Calculated properties

Within r²SCAN ΔSCF on r²SCAN+rVV10 geometries, an O atom (bonded to Mo) of intact adsorbed MoOCl4 on a-Al2O3 functionalized with OH at 7.2 groups/nm² (at a coverage of 0.90/nm²) (remark: its lab check passed, but had no case like this; one small patch, and a learned potential made the glass; the surface is metastable, as it has a lower form) is found to have an initial-state part of the O 1s shift (relative to the substrate's own line) of 2.49 eV.

Within r²SCAN ΔSCF on r²SCAN+rVV10 geometries, an O atom (in O2; bonded to O) of reacted O3 (split into O2 (on Si) and H2NO (with NH2 from the slab, with no bond to the surface)) on β-Si3N4(0001) with 6.0 NH2 and 6.0 NH per nm² (coverage 0.67 per nm²) (remark: not checked against measurements; other products may be lower) is found to have an initial-state part of the O 1s shift (relative to O bonded to 2 O in gaseous O3) of -7.87 eV.